Computed values

HSE06 gives Ga5La3O14Si in P3 a calculated bandgap of 5.54 eV.

r²SCAN gives F4K3Tl in R3m a magnetic moment per atom of 0.00 μB per atom.

r2SCAN+D4 predicts that CdGeP2S6 in R3 has a formation enthalpy of -0.34 eV per atom.

r²SCAN gives ErGa3Mg in I-4m2 (remark: 4f moments left out) a magnetic moment per atom of 0.00 μB per atom.

r2SCAN+D4 predicts that CuI2LaO in P4/nmm has a calculated density of 5.85 g cm⁻³ and an energy above the lowest-energy combination of other phases of 15 meV atom⁻¹.

r2SCAN+D4 gives OSSb2Se in C2/m a minimum energy spacing between the highest and second-highest valence bands near the band edge of 0.00 eV, a smallest principal effective mass of holes of 0.65 mₑ, a largest principal effective mass of holes of 2.38 mₑ, an energy separation to the next band at the valence band maximum of 0.32 eV, a mean valence-band hole mass parallel to the layers of 1.84 mₑ and an energy of the lowest opposite-spin conduction state above the conduction band minimum of 0.00 eV.

a learned potential, quasi-harmonic to first order, on a structure that the potential relaxed and DFT didn't gives BGeY in I41md a direction-averaged linear CTE at 300 K (MLIP) of 10.7 10⁻⁶/K, a MLIP-predicted mean CLTE, 300 K to 1000 K of 11.9 10⁻⁶/K, an average Grüneisen parameter at 300 K from a machine-learning potential of 1.69, a thermal pressure coefficient αK_T at 300 K (MLIP) of 3.84 MPa/K, an a-axis CTE at 300 K (MLIP) of 13.1 10⁻⁶/K and a linear thermal expansion coefficient along the b axis at 300 K from a machine-learned potential of 13.1 10⁻⁶/K.

PBEsol gives Ti3GaB2 in R3m an intrinsic (phonon-limited) resistivity along the easy transport direction at 300 K of 43.55 μΩ-cm, a resistivity anisotropy ρ_max/ρ_min of 4.58, a phonon contribution to the electrical resistivity at 77 K (Ziman formula) of 8.59 μΩ-cm, a temperature coefficient of the phonon-limited resistivity at 300 K of 0.38 % per K, a Drude scattering time τ at 300 K of 8.1 fs and an unscreened plasma energy ħω_p calculated with the PBEsol functional of 3.21 eV.

linear response in r2SCAN gives IrLi2N in Immm a r2SCAN electron-phonon coupling strength of 0.38.

r2SCAN+rVV10 gives AsGeNa in P63mc a largest principal effective mass of holes of 3.29 mₑ, an energy separation to the next band at the valence band maximum of 0.85 eV, a smallest splitting between the lowest and next conduction bands near the conduction band minimum of 0.91 eV, a minimum energy spacing between the highest and second-highest valence bands near the band edge of 0.59 eV, an average effective mass of the heavier carrier of 0.38 mₑ and a contrast between electron and hole directions of 23.7.

r2SCAN+rVV10 predicts that MgInGaSe4 in I-4 has a calculated density of 4.72 g cm⁻³, an energy above the lowest-energy combination of other phases of 6 meV atom⁻¹ and an atomisation energy per atom of 3.53 eV per atom.

r²SCAN gives AsCoFe in P-62m a volume of 12.5 Å3/atom.

r²SCAN gives La5Te8Tl in I-4 an electron effective mass m* of 0.91 mₑ.

PBEsol gives Be4Pd2Y in I4/mmm a calculated density of 6.40 g cm⁻³ and a DOS at the Fermi level of 0.24 per eV per atom.

r2SCAN, from the optical spectrum gives Cu5GaZn4 in R-3m an ωp,intra of 9.18 eV.

r²SCAN predicts that B5Ge2Li5O20Ti3 in P1 has a formation enthalpy of -2.59 eV per atom.

r2SCAN+U predicts that CoF5Li2 in C2/m has a magnetic moment per atom of 0.00 μB per atom.

PBEsol gives NiSiTe in F-43m a calculated density of 6.60 g cm⁻³ and a DOS at the Fermi level of 0.21 per eV per atom.

PBEsol gives Ba2GeO12Sr2Ti3 in Pn-3m a calculated density of 5.95 g cm⁻³.

PBEsol, for the best-conducting or the mean polarisation gives MgP in Fm-3m (wavelength: 532, thickness: 10) a lowest plasmon excitation energy (polarization-averaged or polarized along the best-conducting direction) of 2.63 eV.

PBEsol gives ThIr2Ge2 in P4/nmm a logarithmic average phonon frequency ω_log of 11.3 meV, a London penetration depth λL in the clean limit of 74 nm, a superconducting coherence length in the clean limit of 99 nm, a relative width of the superconducting gap distribution on the Fermi surface of 44 % and a product λ⟨ω²⟩ of EPC constant and mean square phonon frequency of 138 meV².

r²SCAN predicts that LaAlH6 in R-3m has a calculated density of 3.69 g cm⁻³, an energy above the lowest-energy combination of other phases of -52 meV atom⁻¹ and an atomisation energy per atom of 3.12 eV per atom.

r2SCAN+rVV10 gives SrZn5 in P6/mmm a width of the photon-energy range with indefinite permittivity of 0.00 eV, a C* of 4, a lightness L* of 83, a red–green coordinate a* of -2, a b* of -4 and a smallest eigenvalue of the plasma frequency tensor of 5.70 eV.

r²SCAN gives ClKO4SZn in P21 a magnetic moment per atom of 0.00 μB per atom.

r²SCAN gives Ag2As2Si in I-42d a magnetic moment per atom of 0.00 μB per atom.

PBEsol, harmonic gives CuAl in Pm-3m a PBEsol frequency of the lowest zone-center optical mode (imaginary given as negative) of 254 cm⁻¹, a PBEsol wavenumber of the highest mode at q = 0 with no LO-TO correction of 254 cm⁻¹, a lowest cell-doubling zone-boundary phonon frequency from PBEsol (imaginary frequencies given as negative) of -56 cm⁻¹, a GGA-PBEsol frequency of the leading phonon instability (negative, 0 if absent) of -56 cm⁻¹ and an ω_max (PBEsol phonons) of 328 cm⁻¹.

a calculation of effective masses (r2SCAN on HSE06's structure, without spin-orbit coupling) predicts that half-Heusler LiPZn has a smallest principal effective mass of holes of 0.39 mₑ, a largest principal effective mass of holes of 0.39 mₑ, an energy separation to the next band at the valence band maximum of 0.00 eV, a smallest splitting between the lowest and next conduction bands near the conduction band minimum of 1.08 eV, a minimum energy spacing between the highest and second-highest valence bands near the band edge of 0.00 eV and a r2SCAN mean effective mass m* of the heavier carrier type of 0.39 mₑ.

r2SCAN+rVV10 predicts that Mg3N2O2Ti in Fmm2 has a volume of 9.6 Å3/atom.

HSE06 predicts that PRhS in P213 has a magnetic moment per atom of 0.00 μB per atom.

r²SCAN predicts that ordered Sr0.5Ca0.5Tl3 in P4/mmm has a formation enthalpy of -0.29 eV per atom.

PBEsol gives NOP in Pnma a calculated density of 2.26 g cm⁻³.

r²SCAN predicts that half-Heusler BiMgNi has a r2SCAN square-wire resistivity ρ (w = 8 nm, T = 300 K) of 20.8 μΩ-cm.